{"formula": "tetragonal LaRuPdGe2", "sg": "I-4m2", "xc": "r2SCAN meta-GGA", "imaginary part of the dielectric constant due to interband transitions at 0.5 eV": 37, "imaginary part of the dielectric constant due to interband transitions at 0.75 eV": 28, "imaginary part of the dielectric constant due to interband transitions at 1 eV": 28, "imaginary part of the dielectric constant due to interband transitions at 1.25 eV": 20, "imaginary part of the dielectric constant due to interband transitions at 1.5 eV": 18, "imaginary part of the dielectric constant due to interband transitions at 2 eV": 16}
{"formula": "Ca4RhIr", "sg": "C2/c", "xc": "r2SCAN meta-GGA", "imaginary part of the dielectric constant due to interband transitions at 3 eV": 8.9, "imaginary part of the dielectric constant due to interband transitions at 5 eV": 4.6}
{"formula": "CoIn2", "sg": "P4/mmm", "xc": "r2SCAN meta-GGA", "imaginary part of the dielectric constant due to interband transitions at 0.5 eV": 14, "imaginary part of the dielectric constant due to interband transitions at 0.75 eV": 12, "imaginary part of the dielectric constant due to interband transitions at 1 eV": 8.8, "imaginary part of the dielectric constant due to interband transitions at 1.25 eV": 21, "imaginary part of the dielectric constant due to interband transitions at 1.5 eV": 25, "imaginary part of the dielectric constant due to interband transitions at 2 eV": 21}
{"formula": "Mg14ZnIn", "sg": "P4/mmm", "xc": "r2SCAN meta-GGA", "imaginary part of the dielectric constant due to interband transitions at 0.5 eV": 118, "imaginary part of the dielectric constant due to interband transitions at 0.75 eV": 84, "imaginary part of the dielectric constant due to interband transitions at 1 eV": 52, "imaginary part of the dielectric constant due to interband transitions at 1.25 eV": 38, "imaginary part of the dielectric constant due to interband transitions at 1.5 eV": 21, "imaginary part of the dielectric constant due to interband transitions at 2 eV": 9.1}
{"formula": "Sc2CoZn", "sg": "Cmcm", "xc": "r2SCAN meta-GGA", "imaginary part of the dielectric constant due to interband transitions at 0.5 eV": 65, "imaginary part of the dielectric constant due to interband transitions at 0.75 eV": 31, "imaginary part of the dielectric constant due to interband transitions at 1 eV": 18, "imaginary part of the dielectric constant due to interband transitions at 1.25 eV": 11, "imaginary part of the dielectric constant due to interband transitions at 1.5 eV": 9.8, "imaginary part of the dielectric constant due to interband transitions at 2 eV": 13}
{"formula": "orthorhombic Ta6RuRh5", "sg": "Immm", "xc": "r2SCAN meta-GGA", "imaginary part of the dielectric constant due to interband transitions at 0.5 eV": 64, "imaginary part of the dielectric constant due to interband transitions at 0.75 eV": 28, "imaginary part of the dielectric constant due to interband transitions at 1 eV": 17, "imaginary part of the dielectric constant due to interband transitions at 1.25 eV": 15, "imaginary part of the dielectric constant due to interband transitions at 1.5 eV": 15, "imaginary part of the dielectric constant due to interband transitions at 2 eV": 23}
{"formula": "orthorhombic LaCu2Zn10", "sg": "Fmmm", "xc": "r2SCAN meta-GGA", "imaginary part of the dielectric constant due to interband transitions at 0.5 eV": 114, "imaginary part of the dielectric constant due to interband transitions at 0.75 eV": 66, "imaginary part of the dielectric constant due to interband transitions at 1 eV": 41, "imaginary part of the dielectric constant due to interband transitions at 1.25 eV": 34, "imaginary part of the dielectric constant due to interband transitions at 1.5 eV": 31, "imaginary part of the dielectric constant due to interband transitions at 2 eV": 31}
{"formula": "monoclinic Y4Ga2Ge5", "sg": "P2/m", "xc": "r2SCAN meta-GGA", "imaginary part of the dielectric constant due to interband transitions at 0.5 eV": 33, "imaginary part of the dielectric constant due to interband transitions at 0.75 eV": 24, "imaginary part of the dielectric constant due to interband transitions at 1 eV": 22, "imaginary part of the dielectric constant due to interband transitions at 1.25 eV": 26, "imaginary part of the dielectric constant due to interband transitions at 1.5 eV": 30, "imaginary part of the dielectric constant due to interband transitions at 2 eV": 25}
{"formula": "cubic CoPtZnAl", "sg": "F-43m", "xc": "r2SCAN meta-GGA", "imaginary part of the dielectric constant due to interband transitions at 3 eV": 8.8, "imaginary part of the dielectric constant due to interband transitions at 5 eV": 7.0}
{"formula": "Fe2IrSi", "sg": "P4mm", "xc": "r2SCAN meta-GGA", "imaginary part of the dielectric constant due to interband transitions at 3 eV": 17, "imaginary part of the dielectric constant due to interband transitions at 5 eV": 9.2}
{"formula": "cubic Y2InTe4", "sg": "Fd-3m", "xc": "r²SCAN+rVV10", "imaginary part of the dielectric constant due to interband transitions at 0.5 eV": 0.74, "imaginary part of the dielectric constant due to interband transitions at 0.75 eV": 0.10, "imaginary part of the dielectric constant due to interband transitions at 1 eV": 3.7, "imaginary part of the dielectric constant due to interband transitions at 1.25 eV": 4.5, "imaginary part of the dielectric constant due to interband transitions at 1.5 eV": 2.7, "imaginary part of the dielectric constant due to interband transitions at 2 eV": 2.7}
{"formula": "SrYTe2", "sg": "R-3m", "xc": "r²SCAN+rVV10", "imaginary part of the dielectric constant due to interband transitions at 3 eV": 2.7, "imaginary part of the dielectric constant due to interband transitions at 5 eV": 8.3}
{"formula": "tetragonal Ca4Sn2N", "sg": "I41/amd", "xc": "r2SCAN meta-GGA", "imaginary part of the dielectric constant due to interband transitions at 0.5 eV": 32, "imaginary part of the dielectric constant due to interband transitions at 0.75 eV": 16, "imaginary part of the dielectric constant due to interband transitions at 1 eV": 10, "imaginary part of the dielectric constant due to interband transitions at 1.25 eV": 4.9, "imaginary part of the dielectric constant due to interband transitions at 1.5 eV": 5.5, "imaginary part of the dielectric constant due to interband transitions at 2 eV": 16}
{"formula": "Sc4Ga2S", "sg": "C2/m", "xc": "r2SCAN meta-GGA", "imaginary part of the dielectric constant due to interband transitions at 3 eV": 8.3, "imaginary part of the dielectric constant due to interband transitions at 5 eV": 8.9}
{"formula": "tetragonal SrMnFeP2", "sg": "I-4m2", "xc": "r2SCAN meta-GGA", "imaginary part of the dielectric constant due to interband transitions at 3 eV": 9.1, "imaginary part of the dielectric constant due to interband transitions at 5 eV": 7.8}
{"formula": "monoclinic Ag6Au5Ga", "sg": "C2/m", "xc": "r2SCAN meta-GGA", "imaginary part of the dielectric constant due to interband transitions at 3 eV": 5.6, "imaginary part of the dielectric constant due to interband transitions at 5 eV": 4.2}